[DFT (PBEsol)] YMnFeSi2 in I-4m2, (100) surface, 7.7 Å film: surface energy per unit area = 2.33 J/m2
[PET-MAD-S 1.6 (machine-learned potential)] Pd2Bi in Cmc21, (0 1 0) facet, t_film = 18.2 Å: surface energy per unit area = 0.84 J/m2
[DFT (PBEsol)] Ru3PtGeSi3 in P4mm, (1 1 0) facet, t_film = 10.6 Å: surface energy per unit area = 1.12 J/m2
[PET-MAD-S 1.6 (machine-learned potential)] LaYS2 in R-3m, (11-20) surface, 5.9 Å film: surface energy per unit area = 1.19 J/m2
[PET-OMat-S+D3(BJ) (machine-learned potential)] ordered Mg0.5Zn0.5Te in Pna21, (0 1 0) facet, t_film = 17.7 Å: surface energy per unit area = 0.41 J/m2
[MACE-MPA-0 (machine-learned potential)] PtNi2Cu5 in I4/mmm, (1 0 0) facet, t_film = 7.2 Å: surface energy per unit area = 1.68 J/m2
[DFT-LDA] RbMo3Se3 in P63/m, (0001) facet, t_film = 6.7 Å (remark: doubtful: it includes the strain energy of another functional's geometry): surface energy per unit area = 1.03 J/m2
[DFT (PBEsol)] Y3Co2 in P-3m1, (0001) facet, t_film = 11.6 Å: surface energy per unit area = 0.81 J/m2
[hybrid DFT (HSE06)] ZrPdSb in Pnma, (0 0 1) facet, t_film = 4.0 Å (remark: doubtful: it includes the strain energy of another functional's geometry): surface energy per unit area = 1.57 J/m2
[MACE-MPA-0 (machine-learned potential)] Nb2IrCo3 in P63/mmc, (10-10) facet, t_film = 4.1 Å: surface energy per unit area = 2.37 J/m2
[WC] V4Cr2Mn3 in P-3m1, (10-11) facet, t_film = 12.6 Å (remark: doubtful: it includes the strain energy of another functional's geometry): surface energy per unit area = 3.67 J/m2
[DFT (r2SCAN)] ordered Ba0.5Sr1.5Zn in P4mm, (1 1 0) facet, t_film = 8.3 Å: surface energy per unit area = 0.47 J/m2